First-principles data

compound, space group, case, theory, remark, result
ThNAt, "P4/nmm, tetragonal", "C dopant on a N site (C_{N}), sublattice concentration 1/8", r2SCAN+D3(BJ), -, a-axis lattice constant 4.157 Å; c 9.625 Å; mean dopant–neighbour distance over the 4 closest atoms 2.399 Å; ΔV_atom/V_atom 0.603 %
HfCo2B2, I4/mmm, "C substituting for B, 1 in 10", r²SCAN, -, a-axis lattice constant 3.426 Å; c 8.451 Å; mean dopant–neighbour distance over the 5 closest atoms 2.003 Å; ΔV_atom/V_atom -0.826 %
TiCuAl4, "I4/mmm, tetragonal", "Fe dopant on a Cu site (Fe_{Cu}), sublattice concentration 1/4", GGA-PBEsol, -, a-axis lattice constant 6.333 Å; c 5.420 Å; mean dopant–neighbour distance over the 10 closest atoms 2.601 Å; ΔV_atom/V_atom -0.636 %
Sc4Rh2PdZn, "R-3m, rhombohedral", "Ti dopant on a Sc site (Ti_{Sc}) (next to 1 Pd, 4 Rh and 3 Zn), sublattice concentration 1/16", r²SCAN, -, a-axis lattice constant 4.592 Å; c 22.61 Å; mean dopant–neighbour distance over the 8 closest atoms 2.712 Å; ΔV_atom/V_atom -0.713 %
L12 Pt3Al, -, "Ge dopant on an Al site (Ge_{Al}), sublattice concentration 1/8", r²SCAN, -, a-axis lattice constant 3.894 Å; mean dopant–neighbour distance over the 12 closest atoms 2.775 Å; ΔV_atom/V_atom 0.362 %
titanium dioxide-II, -, "H dopant on an O site (H_{O}), sublattice concentration 1/32", r²SCAN, -, a-axis lattice constant 4.549 Å; lattice constant b 5.511 Å; c 4.908 Å; mean dopant–neighbour distance over the 3 closest atoms 2.094 Å; ΔV_atom/V_atom 0.320 %
Ba3As2S8, "P-3m1, trigonal", -, HSE, -, a-axis lattice constant 6.785 Å; c 8.819 Å; mass density 3.864 g/cm³; mean nearest-neighbour distance 2.374 Å; average distance between As and its 4 nearest neighbours 2.147 Å
ZrMoS2Te2, "P3m1, trigonal", -, r2SCAN+rVV10, -, a-axis lattice constant 3.545 Å; c 13.21 Å
ZrSn2SSe5, "Cm, monoclinic", -, r2SCAN+D3(BJ), -, a-axis lattice constant 13.97 Å; lattice constant b 3.793 Å; c 9.122 Å
Hf2Ta3Nb2C7, "I4mm, tetragonal", "N dopant on a C site (N_{C}) (site 6 of 7), 14.3% N doping", r²SCAN, -, a-axis lattice constant 3.180 Å; c 31.63 Å; mean dopant–neighbour distance over the 6 closest atoms 2.283 Å; ΔV_atom/V_atom -0.665 %
Sr4RuMnO8, "Cmmm, orthorhombic", -, r²SCAN, not the ground state, a-axis lattice constant 5.517 Å; lattice constant b 12.39 Å; c 5.517 Å
Fe4Pt3Ni7, "P4/mmm, tetragonal", "Li dopant on a Ni site (Li_{Ni}) (site 4 of 4), 7.14% Li doping", GGA-PBEsol, -, a-axis lattice constant 2.605 Å; c 24.41 Å; mean dopant–neighbour distance over the 12 closest atoms 2.523 Å; ΔV_atom/V_atom 0.279 %
ε-Ti2N, P42/mnm, "V substituting for Ti, 12.5% V", r²SCAN, -, a-axis lattice constant 4.904 Å; c 3.002 Å; mean dopant–neighbour distance over the 3 closest atoms 2.015 Å; ΔV_atom/V_atom -1.950 %
CaLu2Po4, "P2/m, monoclinic", -, r²SCAN, -, a-axis lattice constant 7.600 Å; lattice constant b 4.439 Å; c 7.860 Å
ScCo2ZnGe2, "P-3m1, trigonal", "Mg dopant on a Zn site (Mg_{Zn}), sublattice concentration 1/6", r²SCAN, -, a-axis lattice constant 3.983 Å; c 6.277 Å; mean dopant–neighbour distance over the 14 closest atoms 2.705 Å; ΔV_atom/V_atom 0.600 %
Zr4NiSn, "P4/mcc, tetragonal", -, r²SCAN, -, a-axis lattice constant 6.692 Å; c 5.593 Å
Ge3Te4, "R-3m, rhombohedral", "Sn dopant on a Ge site (Sn_{Ge}) (site 1 of 2), sublattice concentration 1/12", r2SCAN+rVV10, "doubtful: the k-mesh, or the interpolation on it, may be too coarse", a-axis lattice constant 4.059 Å; c 40.77 Å; ΔV_atom/V_atom 2.612 %
Zn2GeSi2O8, P-1, -, r²SCAN, -, a-axis lattice constant 2.944 Å; lattice constant b 6.473 Å; c 7.759 Å
La2RhCo3As4, "C222, orthorhombic", "Pt dopant on a Co site (Pt_{Co}) (5-fold site), sublattice concentration 1/9", GGA-PBEsol, -, a-axis lattice constant 5.938 Å; lattice constant b 5.944 Å; c 9.552 Å; mean dopant–neighbour distance over the 5 closest atoms 2.507 Å; ΔV_atom/V_atom 1.880 %
Pd2Ni12Ge7, "P-6, hexagonal", -, r²SCAN, -, a-axis lattice constant 10.02 Å; c 2.959 Å
In5AlP3Sb3, "Cm, monoclinic", "Te dopant on a Sb site (Te_{Sb}) (next to 4 In), sublattice concentration 1/9", r²SCAN, -, a-axis lattice constant 14.40 Å; lattice constant b 4.401 Å; c 12.36 Å; mean dopant–neighbour distance over the 4 closest atoms 2.890 Å; ΔV_atom/V_atom 1.014 %
Au5AgSb, "P4/mmm, tetragonal", "As dopant on a Sb site (As_{Sb}), sublattice concentration 1/4", r²SCAN, -, a-axis lattice constant 4.050 Å; c 8.294 Å; mean dopant–neighbour distance over the 8 closest atoms 2.811 Å; ΔV_atom/V_atom -1.139 %
Ti2MoGe6, "C222, orthorhombic", "Ta dopant on a Ti site (Ta_{Ti}), sublattice concentration 1/8", r²SCAN, -, a-axis lattice constant 4.894 Å; lattice constant b 8.499 Å; c 6.708 Å; mean dopant–neighbour distance over the 10 closest atoms 2.777 Å; ΔV_atom/V_atom 0.175 %
Y2Rh3Au, "R-3m, rhombohedral", "Cd dopant on an Au site (Cd_{Au}), sublattice concentration 1/4", r²SCAN, -, a-axis lattice constant 5.425 Å; c 12.98 Å; mean dopant–neighbour distance over the 6 closest atoms 2.673 Å; ΔV_atom/V_atom 0.732 %